DFT results

At the PBEsol level, InTlNa₂Cl₄ [Imma, no. 74] shows a heat of formation of -1.3 eV per atom.
According to N12, PbCs₂Cl₄ [C2/m, no. 12] (remark: doubtful: it relaxed to a cell whose proportions differ from the given one's by over 8%) has a heat of formation of -1.6 eV per atom.
At the RPA@r2SCAN level, AlCdCuS₃ [Cm, no. 8] shows a heat of formation of -1.0 eV per atom.
At the WC level, B4P2BiSb [P3m1] (remark: doubtful: it includes the strain energy of another functional's geometry) shows a heat of formation of 0.3 eV per atom.
According to PBEsol, KCsTeSe [P3m1, no. 156] has a heat of formation of -0.9 eV per atom.
According to RPA@r2SCAN, Sn₂CaBaO₆ [P4/mmm, no. 123] has a heat of formation of -2.5 eV per atom.
At the PET-OMat-S (machine-learned potential) level, MnFePd2Ni4 [P4/mmm] shows a heat of formation of -0.1 eV per atom.
According to rev-vdW-DF2, Sb₂S₇ [P1̄, no. 2] has a heat of formation of -0.1 eV per atom.
At the PET-MAD-S 1.6 (machine-learned potential) level, Al₂Tl₄Ca₃ [C2/m, no. 12] shows a heat of formation of -0.3 eV per atom.
According to PBEsol, Pb5Sn2Se2Te5 [R3m] has a heat of formation of -0.4 eV per atom.
At the PBEsol level, Tl₃SO₃F₃ [R3, no. 146] shows a heat of formation of -1.4 eV per atom.
According to MACE-MPA-0 (machine-learned potential), TaCs₄Sb₃N₈ [P4̄, no. 81] has a heat of formation of -0.1 eV per atom.